Calculations on Zr vacancy in Ca2HfZrO6 (space group P21/c) (in the growth that favours it most) with r2SCAN with HSE06 band edges yield a defect formation energy at the valence band maximum (q = -3) of 12.32 eV and a defect formation energy at the valence band maximum (q = -4) of 14.20 eV.

With r2SCAN with HSE06 band edges, we obtain for a missing N atom (V_N) in monoclinic ordered Ga0.25Al0.75N (space group Cm) (site 2a at 0.44 0 0.76, in the growth that favours it most) a defect formation energy at the valence band maximum (q = +3) of -1.44 eV, a defect formation energy at the valence band maximum (q = +2) of -0.80 eV, a defect formation energy at the valence band maximum (q = +1) of -0.08 eV, a defect formation energy at the valence band maximum (q = 0) of 3.78 eV, a defect formation energy at the valence band maximum (q = -1) of 8.07 eV and a defect formation energy at the valence band maximum (q = -2) of 13.07 eV.

With r2SCAN with HSE06 band edges, we obtain for an Er atom occupying a La lattice site (Er_La) in orthorhombic SnLa2S5 (space group Pbam) (in the growth that favours it most) a defect formation energy at the valence band maximum (q = +2) of 1.29 eV and a defect formation energy at the valence band maximum (q = 0) of 0.44 eV.

With r2SCAN with HSE06 band edges, we obtain for a Br atom occupying a Se lattice site (Br_Se) in orthorhombic BeHgSe2 (space group Pna2_1) (site 4a at 0.05 0.6 0.67, in the growth that favours it most) (remark: further charges may be stable) a defect formation energy at the valence band maximum (q = +1) of -0.54 eV and a defect formation energy at the valence band maximum (q = -1) of 3.14 eV.

With r2SCAN with HSE06 band edges, we obtain for F on Se's site in rhombohedral AgBiSe2 (space group R-3m) (in the growth that favours it most) a defect formation energy at the valence band maximum (q = +1) of 0.54 eV, a defect formation energy at the valence band maximum (q = 0) of 1.26 eV and a defect formation energy at the valence band maximum (q = -1) of 2.13 eV.

With r2SCAN+rVV10 with HSE06 band edges, we obtain for a S self-interstitial (S_i) in rhombohedral TiS2 (titanium disulfide) (space group R-3m) (in the growth that favours it most) a defect formation energy at the valence band maximum (q = +2) of 0.67 eV and a defect formation energy at the valence band maximum (q = 0) of 1.42 eV.

Calculations on Li on Mg's site in Mg2SnSiAs4 (space group I-4) (site 2c at 0 0.5 0.25, in the growth that favours it most) with r2SCAN+rVV10 with HSE06 band edges yield a defect formation energy at the valence band maximum (q = 0) of 1.21 eV and a defect formation energy at the valence band maximum (q = -1) of 1.31 eV.

Calculations on an Al atom occupying a B lattice site (Al_B) in tetragonal PdB2O4 (space group I-42d) (site 8d at 1.0 0.25 0.12, in the growth that favours it most) with r2SCAN with HSE06 band edges yield a defect formation energy at the valence band maximum (q = 0) of 1.35 eV.